fluorinated monoclinic HfO2(-111) surface with 18.3 F atoms per nm², one impact of a neutral 5 eV O atom, incident along the normal, on a line that passes 1.14 Å from F 1.0 Å above the top and 1.30 Å from Hf 0.5 Å below the top, slab at 0 K, at the moment of the greatest force on the projectile
functional: r2SCAN
remark: not checked against measurements; one trajectory, not a mean
E_pot relative to the resting slab plus the isolated projectile: 2.62 eV